Computed values

SiH3(NEt2) adsorbed on hydroxylated anatase TiO2(001), with 4.7 terminal OH per nm², coverage 0.78 per nm², intact
functional: rev-vdW-DF2//r2SCAN+rVV10
remark: not checked against measurements; the real surface's reconstruction is left out; at best metastable, as a reacted form is lower in r2SCAN+rVV10
adsorption energy, negative when adsorption is favourable: -0.51 eV

Zn/Zr co-substituted wurtzite GaN with cation-site fractions of 16.7% Zn and 16.7% Zr, (0001) film at +2% biaxial strain, one quasi-random Ga32Zn8Zr8N48 cell
functional: PBEsol
remark: not checked against measurements
static k value perpendicular to the c-axis at fixed strain: 12.58
static dielectric tensor component ε33 at fixed strain: 17.99

tin–mercury neutral-atom pair in isolation, lowest electronic state found, spin-unrestricted
functional: scalar-relativistic Hartree-Fock
remark: unlike r2SCAN's
net number of unpaired electrons at 0.4 Å: 0.00
net number of unpaired electrons at 0.6 Å: 4

cyclo-[C(CH2CH3)(SiI3)CHCHCHCH] on Si-terminated NiSi2(111)
functional: optB88-vdW//rev-vdW-DF2
remark: the same calculation in rev-vdW-DF2 missed its lab check
surface binding energy of the adsorbate, Eb (negative if bound): -1.23 eV
formation energy relative to CH4(g), SiH4(g), HI(g) and H2(g): 3.66 eV

gas-phase ion-pair formation e⁻ + SiHMeCl2 → SiMeCl2⁺ + H⁻ + e⁻
functional: B2GP-PLYP-D3(BJ)//ωB97X-D3(BJ)
remark: not checked against measurements
0 K thermochemical threshold energy: 10.55 eV

alpha-quartz SiO2, pair made of hydrogen at an interstitial site and a silicon-site vacancy, charge +1, spin 1, about C1 symmetry, nucleus: Si with 4 O at 1.61 to 1.62 Å, 3.29 Å from the atom with the most spin
functional: PBEsol on HSE06 geometries
remark: the isotropic part lacks core polarization
isotropic hyperfine constant a(²⁹Si): 0.08 MHz
²⁹Si anisotropic hyperfine parameter b (with A∥ = a + 2b): -0.31 MHz

second transition state for Ge–Si bond cleavage in Ge(SiH3)(OH)2-SiH3 (SiGe cluster model) by NH3 in aqueous solution, 3 further explicit waters, etchant at 1 mol/L, direct path with no adduct; at this point: H transfer
functional: B3LYP-D4/C-PCM
distance between the central Ge and the leaving Si: 4.059 Å
imaginary frequency (absolute value): 1098 cm⁻¹

W(110) (clean surface), reaction C4H11OSi* → CH3* + C3H8OSi* at a full inhibitor layer of methoxytrimethylsilane (bound by SiMe3(OMe) → SiC4H11O* + ½ H2; 2.7 per nm²), 1.48 nm² cell
functional: transition-state theory on r2SCAN+rVV10
remark: this method missed its lab check on layers' densities and losses; other bonds change too; some of the layer's molecules broke further as it was packed
Arrhenius activation energy Ea,f of the forward step, T = 250 °C: 1.04 eV
base-10 logarithm of the forward frequency factor in s⁻¹ at 250 °C: 13.1
log10 of the forward reaction rate constant in s⁻¹, T = 250 °C: 3.0
log₁₀ of the forward reaction rate per surface site (s⁻¹) at 250 °C, back reaction ignored: 3.0